{"formula": "CsCaMnCl5", "sg": "C2/c, monoclinic", "xc": "r2SCAN+U+rVV10 shifted to the HSE06 gap", "absorption threshold for vertical transitions at α = 1 μm⁻¹ [eV]": 5.92, "calculated offset of the absorption onset above the band gap [eV]": 0.21, "absorption threshold for vertical transitions at α = 10 μm⁻¹ [eV]": 6.72, "direct optical absorption coefficient α at λ = 589 nm [per μm]": 0.00, "ideal solar conversion efficiency of a 0.5 micron thick PV cell without phonon-assisted absorption [%]": 0.0}
{"formula": "Rb3SnBr7", "sg": "Cm, monoclinic", "xc": "r2SCAN+rVV10", "mean atoms-in-molecules (AIM) basin volume for Rb [Å3]": 29.7, "mean atoms-in-molecules (AIM) basin volume for Sn [Å3]": 14.7, "mean atoms-in-molecules (AIM) basin volume for Br [Å3]": 39.9}